Simulation summary

At the r2SCAN level, S diffusion along the Σ5 (310)[001] symmetric tilt grain boundary in fcc Cu (remark: this method missed its lab check) shows a migration barrier of the pair of substitutional S and a vacancy on Cu sites (along [001]) of 0.58 eV, a migration barrier of the pair of substitutional S and a vacancy on Cu sites (along [1-30]) of 0.72 eV, a migration barrier of the S interstitial or interstitialcy (along [001]) of 0.36 eV and a migration barrier of the S interstitial or interstitialcy (along [1-30]) of 0.98 eV.